DFT results

formula; space group; case; measured; functional; remark; result
YGa4AlAs6; P3m1, #156; -; -; vdW-DF3-opt1; -; hole mass (harmonic mean over directions) 0.194 m_e
dicopper selenide (Cu2Se); C2/m, #12; cell parameters taken from Cu2Te; unstrained Cu2Se (fluorite, Fm-3m): band gap = 1.2 eV (300 K, direct, uncertain); rVV10; -; theoretical band gap 0.00 eV
CsScTe2; P63/mmc, #194; -; -; r2SCAN; -; volume 36.2 Å³/atom
SrNiAuGa; R3m; -; -; PBEsol; -; "elastic constant C13 30.03 GPa; elastic constant C33 94.94 GPa; elastic constant C44 16.79 GPa; Poisson's ratio (Hill average) 0.312; longitudinal speed of sound in a polycrystal 3.539 km/s; transverse speed of sound in a polycrystal 1.851 km/s"
B20 MnSi; P213; +2.25% biaxial strain in the (001) plane, other dimensions held; -; PET-OMat-S (machine-learned potential); -; lowest optical phonon at the zone centre (negative if imaginary) 186.6 cm⁻¹
Mg3ZnCd; Cm, #8; -; -; HSEsol; -; theoretical band gap 0.00 eV
D03-ordered triiron aluminide; -; +3.6% equibiaxial strain in (111); -; MEAM (force field); -; lowest optical phonon at the zone centre (negative if imaginary) 202.2 cm⁻¹
InGa2AlAs2P2; P2, #3; -; -; HSE06; -; theoretical band gap 1.74 eV
In2Ga2BAs5; I-4m2, #119; -; -; PBEsol; -; formation energy -0.04 eV/atom
InSbTe2; C2/m; -; -; SevenNet-0 (machine-learned potential); -; volume 33.8 Å³/atom
MgCd3Te4; P-43m, #215; -; -; HISS; -; theoretical band gap 2.31 eV
PrIrPt; Imma, #74; -; -; LDA; -; "density of states within about 0.2 eV of the Fermi level 3.304 states/eV per atom; spin polarisation near the Fermi level 77.34 %; largest spin moment on one atom 1.944 μB"
PdZn5; P-62m, #189; -; -; SevenNet-0 (machine-learned potential); doubtful: it relaxed to a cell whose proportions differ from the given one's by over 8%; volume 14.7 Å³/atom
Ga2Al4N5P; P3m1, #156; under biaxial strain of +2.25% in the (11-20) plane, other dimensions fixed; -; r2SCAN; -; theoretical band gap 0.00 eV
In2PbCl6; R3, #146; -; -; r2SCAN; -; formation energy -1.29 eV/atom
TiMo2Cu; F-43m, #216; -; -; PBEsol; -; "elastic constant C44 66.63 GPa; Drude plasma energy (mean over directions) 4.709 eV; resistivity times mean free path, ρλ (mean over directions) 7.089 10⁻¹⁶ Ω m²; Poisson's ratio (Hill average) 0.410; longitudinal speed of sound in a polycrystal 5.465 km/s; transverse speed of sound in a polycrystal 2.136 km/s"